{"formula": "gas-phase reaction W(CO)5(OH2) → W(CO)5 + H2O", "xc": "PBE0-D3(BJ)", "W-O bond distance to the departing ligand in the reactant complex [Å]": 2.340, "total bond order to the leaving ligand (Wiberg-Mayer analysis)": 0.22, "relaxed force constant of the breaking bond [N/m]": 83, "atoms-in-molecules (AIM) charge on the leaving ligand in the reactant [e]": 0.05, "electronic dissociation energy to unrelaxed fragments [kJ/mol]": 95}
{"formula": "the gas-phase reaction WO(OiPr)4 → WO(OiPr)3 + OiPr", "xc": "PBE0-D3(BJ)", "W-O bond distance to the departing ligand in the reactant complex [Å]": 1.897, "total bond order to the leaving ligand (Wiberg-Mayer analysis)": 0.83, "relaxed force constant of the breaking bond [N/m]": 348, "atoms-in-molecules (AIM) charge on the leaving ligand in the reactant [e]": -0.55, "electronic dissociation energy to unrelaxed fragments [kJ/mol]": 455}